DFT results

Within HSE06, the Mg$_{\mathrm{Si}}$-H$_{\mathrm{i}}$ associate in beta-Si$_{3}$N$_{4}$ (P6$_{3}$/m) (lowest-energy configuration for each charge state) (remark: the supercell may bias an open shell's anisotropy; not checked against measurements) is found to have a lowest principal value of the elastic dipole (positive if it expands the crystal) (charge 0) of 13.1 eV, a middle principal value of the elastic dipole (positive if it expands the crystal) (charge 0) of 15.4 eV and a highest principal value of the elastic dipole (positive if it expands the crystal) (charge 0) of 23.4 eV. Within DD-r2SCAN, Al on Si's site next to O on C's site in 4H-SiC (P63mc) (in its lowest form at each charge) (remark: not checked against measurements) is found to have a lowest principal value of the elastic dipole (positive if it expands the crystal) (charge -1, Fermi level at the valence band top) of -0.7 eV, a middle principal value of the elastic dipole (positive if it expands the crystal) (charge -1, Fermi level at the valence band top) of 5.4 eV and a highest principal value of the elastic dipole (positive if it expands the crystal) (charge -1, Fermi level at the valence band top) of 20.5 eV. The point defect K$_{\mathrm{i}}$ in quartz-type GeO$_{2}$ (minimum-energy geometry along the jump path) was studied in HSE06 (remark: not checked against measurements), where its lowest principal value of the elastic dipole (positive if it expands the crystal) (charge +1, Fermi level at the valence band top) equals 2.1 eV, its middle principal value of the elastic dipole (positive if it expands the crystal) (charge +1, Fermi level at the valence band top) equals 4.4 eV and its highest principal value of the elastic dipole (positive if it expands the crystal) (charge +1, Fermi level at the valence band top) equals 12.1 eV. Within r2SCAN, the S$_{\mathrm{O}}$-Ta$_{\mathrm{Hf}}$ associate in monoclinic HfO$_{2}$ (lowest-energy configuration for each charge state) (remark: not checked against measurements) is found to have a lowest principal value of the elastic dipole (positive if it expands the crystal) (charge +1, Fermi level at the valence band top) of -6.1 eV, a middle principal value of the elastic dipole (positive if it expands the crystal) (charge +1, Fermi level at the valence band top) of 2.2 eV and a highest principal value of the elastic dipole (positive if it expands the crystal) (charge +1, Fermi level at the valence band top) of 17.9 eV. The B$_{\mathrm{Si}}$-Mg$_{\mathrm{Si}}$ associate in α-quartz SiO$_{2}$ (P3$_{2}$21) (lowest-energy configuration for each charge state) was studied in r2SCAN (remark: not checked against measurements), where its lowest principal value of the elastic dipole (positive if it expands the crystal) (charge -1, Fermi level at the valence band top) equals -4.7 eV, its middle principal value of the elastic dipole (positive if it expands the crystal) (charge -1, Fermi level at the valence band top) equals 7.3 eV and its highest principal value of the elastic dipole (positive if it expands the crystal) (charge -1, Fermi level at the valence band top) equals 10.1 eV. The Ag$_{\mathrm{Zr}}$-V$_{\mathrm{Zr}}$ associate in B1 ZrN (minimum-energy geometry along the jump path) was studied in PBEsol (remark: a rival form or path lies close; not checked against measurements), where its lowest principal value of the elastic dipole (positive if it expands the crystal) equals -5.8 eV, its middle principal value of the elastic dipole (positive if it expands the crystal) equals 0.0 eV and its highest principal value of the elastic dipole (positive if it expands the crystal) equals 0.0 eV. Within HSE06, the Hf$_{\mathrm{Al}}$-Hf$_{\mathrm{Al}}$ associate in θ-Al$_{2}$O$_{3}$ (lowest-energy configuration for each charge state) (remark: not checked against measurements) is found to have a lowest principal value of the elastic dipole (positive if it expands the crystal) (charge 0) of 21.3 eV, a middle principal value of the elastic dipole (positive if it expands the crystal) (charge 0) of 26.3 eV and a highest principal value of the elastic dipole (positive if it expands the crystal) (charge 0) of 34.7 eV. Al on Zn's site next to a vacancy of S in zinc-blende ZnS (F-43m) (in its lowest form at each charge) was studied in DD-r2SCAN (remark: the pair may not be bound; not checked against measurements), where its lowest principal value of the elastic dipole (positive if it expands the crystal) (charge +3, Fermi level at the valence band top) equals 13.8 eV, its middle principal value of the elastic dipole (positive if it expands the crystal) (charge +3, Fermi level at the valence band top) equals 13.8 eV and its highest principal value of the elastic dipole (positive if it expands the crystal) (charge +3, Fermi level at the valence band top) equals 15.6 eV. Ta on Hf's site next to interstitial O in HfZrO4 (Pc) (an ordered alloy, in its lowest form at each charge) was studied in r2SCAN (remark: the supercell may bias an open shell's anisotropy; not checked against measurements), where its lowest principal value of the elastic dipole (positive if it expands the crystal) (charge -2, Fermi level at the valence band top) equals 1.0 eV, its middle principal value of the elastic dipole (positive if it expands the crystal) (charge -2, Fermi level at the valence band top) equals 5.4 eV and its highest principal value of the elastic dipole (positive if it expands the crystal) (charge -2, Fermi level at the valence band top) equals 18.2 eV. The Ca$_{\mathrm{Ga}}$-Sn$_{\mathrm{Ga}}$ associate in hexagonal GaN (lowest-energy configuration for each charge state) was studied in DD-r2SCAN (remark: not checked against measurements), where its lowest principal value of the elastic dipole (positive if it expands the crystal) (charge 0) equals 18.1 eV, its middle principal value of the elastic dipole (positive if it expands the crystal) (charge 0) equals 24.3 eV and its highest principal value of the elastic dipole (positive if it expands the crystal) (charge 0) equals 24.6 eV. Within RPBE, the Zn$_{\mathrm{Ni}}$-V$_{\mathrm{Ni}}$ associate in fcc Ni (minimum-energy geometry along the jump path) (remark: this method missed its lab check) is found to have a lowest principal value of the elastic dipole (positive if it expands the crystal) of -2.5 eV, a middle principal value of the elastic dipole (positive if it expands the crystal) of -1.5 eV and a highest principal value of the elastic dipole (positive if it expands the crystal) of -1.0 eV. Within DD-r2SCAN, the Ga$_{\mathrm{As}}$-Zn$_{\mathrm{Ga}}$ associate in zinc-blende GaAs (lowest-energy configuration for each charge state) (remark: the spin is unsure) is found to have a lowest principal value of the elastic dipole (positive if it expands the crystal) (charge +1, Fermi level at the valence band top) of 0.5 eV, a middle principal value of the elastic dipole (positive if it expands the crystal) (charge +1, Fermi level at the valence band top) of 5.6 eV and a highest principal value of the elastic dipole (positive if it expands the crystal) (charge +1, Fermi level at the valence band top) of 5.6 eV. The F$_{\mathrm{O}}$-Y$_{\mathrm{Zr}}$ associate in zircon (ZrSiO$_{4}$) (lowest-energy configuration for each charge state) was studied in DD-r2SCAN (remark: not checked against measurements), where its lowest principal value of the elastic dipole (positive if it expands the crystal) (charge 0) equals 10.0 eV, its middle principal value of the elastic dipole (positive if it expands the crystal) (charge 0) equals 11.5 eV and its highest principal value of the elastic dipole (positive if it expands the crystal) (charge 0) equals 15.0 eV. The point defect Ir$_{\mathrm{Ga}}$ in beta-Ga$_{2}$O$_{3}$ (C2/m) (lowest-energy configuration for each charge state) was studied in DD-r2SCAN (remark: the supercell may bias an open shell's anisotropy; not checked against measurements), where its lowest principal value of the elastic dipole (positive if it expands the crystal) (charge +2, Fermi level at the valence band top) equals 1.6 eV, its middle principal value of the elastic dipole (positive if it expands the crystal) (charge +2, Fermi level at the valence band top) equals 5.5 eV and its highest principal value of the elastic dipole (positive if it expands the crystal) (charge +2, Fermi level at the valence band top) equals 6.0 eV. Within DD-r2SCAN, the N$_{\mathrm{O}}$-Na$_{\mathrm{Mg}}$ associate in MgO (Fm$\bar{3}$m) (lowest-energy configuration for each charge state) (remark: the supercell may bias an open shell's anisotropy; not checked against measurements) is found to have a lowest principal value of the elastic dipole (positive if it expands the crystal) (charge 0) of 6.0 eV, a middle principal value of the elastic dipole (positive if it expands the crystal) (charge 0) of 8.5 eV and a highest principal value of the elastic dipole (positive if it expands the crystal) (charge 0) of 13.0 eV. Within HSE06, the Mg$_{\mathrm{In}}$-Si$_{\mathrm{In}}$ associate in ZB InP (lowest-energy configuration for each charge state) is found to have a lowest principal value of the elastic dipole (positive if it expands the crystal) (charge 0) of -9.0 eV, a middle principal value of the elastic dipole (positive if it expands the crystal) (charge 0) of -8.7 eV and a highest principal value of the elastic dipole (positive if it expands the crystal) (charge 0) of -8.1 eV. The Mg$_{\mathrm{Sc}}$-V$_{\mathrm{O}}$ associate in bixbyite Sc$_{2}$O$_{3}$ (lowest-energy configuration for each charge state) was studied in DD-r2SCAN (remark: the supercell may bias an open shell's anisotropy; not checked against measurements), where its lowest principal value of the elastic dipole (positive if it expands the crystal) (charge 0) equals -3.3 eV, its middle principal value of the elastic dipole (positive if it expands the crystal) (charge 0) equals -2.0 eV and its highest principal value of the elastic dipole (positive if it expands the crystal) (charge 0) equals -0.4 eV. Within HSE06, the Mg$_{\mathrm{Al}}$-S$_{\mathrm{N}}$ associate in wurtzite AlN (P6$_{3}$mc) (lowest-energy configuration for each charge state) (remark: not checked against measurements) is found to have a lowest principal value of the elastic dipole (positive if it expands the crystal) (charge 0) of 17.9 eV, a middle principal value of the elastic dipole (positive if it expands the crystal) (charge 0) of 23.2 eV and a highest principal value of the elastic dipole (positive if it expands the crystal) (charge 0) of 23.2 eV. C on O's site next to La on Zr's site in monoclinic ZrO2 (P21/c) (in its lowest form at each charge) was studied in HSE06 (remark: not checked against measurements), where its lowest principal value of the elastic dipole (positive if it expands the crystal) (charge -1, Fermi level at the valence band top) equals 18.8 eV, its middle principal value of the elastic dipole (positive if it expands the crystal) (charge -1, Fermi level at the valence band top) equals 21.2 eV and its highest principal value of the elastic dipole (positive if it expands the crystal) (charge -1, Fermi level at the valence band top) equals 29.6 eV. Within HSE06, the B$_{\mathrm{C}}$-Be$_{\mathrm{C}}$ associate in diamond (C) (lowest-energy configuration for each charge state) is found to have a lowest principal value of the elastic dipole (positive if it expands the crystal) (charge 0) of 7.8 eV, a middle principal value of the elastic dipole (positive if it expands the crystal) (charge 0) of 18.8 eV and a highest principal value of the elastic dipole (positive if it expands the crystal) (charge 0) of 26.8 eV. The Au$_{\mathrm{Si}}$-N$_{\mathrm{Si}}$ associate in diamond cubic Si (Fd$\bar{3}$m) (lowest-energy configuration for each charge state) was studied in HSE06, where its lowest principal value of the elastic dipole (positive if it expands the crystal) (charge -1, Fermi level at the valence band top) equals -18.5 eV, its middle principal value of the elastic dipole (positive if it expands the crystal) (charge -1, Fermi level at the valence band top) equals -9.8 eV and its highest principal value of the elastic dipole (positive if it expands the crystal) (charge -1, Fermi level at the valence band top) equals -4.6 eV. Within HSE06, the Cu$_{\mathrm{Zn}}$-Si$_{\mathrm{Zn}}$ associate in B4 ZnO (lowest-energy configuration for each charge state) (remark: a doubtful electronic state; not checked against measurements) is found to have a lowest principal value of the elastic dipole (positive if it expands the crystal) (charge +2, Fermi level at the valence band top) of -2.1 eV, a middle principal value of the elastic dipole (positive if it expands the crystal) (charge +2, Fermi level at the valence band top) of 2.5 eV and a highest principal value of the elastic dipole (positive if it expands the crystal) (charge +2, Fermi level at the valence band top) of 4.1 eV. Within HSE06, a vacancy of O next to interstitial H in Cu2O (Pn-3m) (in its lowest form at each charge) (remark: not checked against measurements) is found to have a lowest principal value of the elastic dipole (positive if it expands the crystal) (charge -1, Fermi level at the valence band top) of -12.2 eV, a middle principal value of the elastic dipole (positive if it expands the crystal) (charge -1, Fermi level at the valence band top) of -10.6 eV and a highest principal value of the elastic dipole (positive if it expands the crystal) (charge -1, Fermi level at the valence band top) of -10.0 eV. The point defect Al$_{\mathrm{i}}$ in sinoite (Si$_{2}$N$_{2}$O) (minimum-energy geometry along the jump path) was studied in r2SCAN (remark: not checked against measurements), where its lowest principal value of the elastic dipole (positive if it expands the crystal) (charge +3, Fermi level at the valence band top) equals -24.8 eV, its middle principal value of the elastic dipole (positive if it expands the crystal) (charge +3, Fermi level at the valence band top) equals -21.8 eV and its highest principal value of the elastic dipole (positive if it expands the crystal) (charge +3, Fermi level at the valence band top) equals -19.1 eV.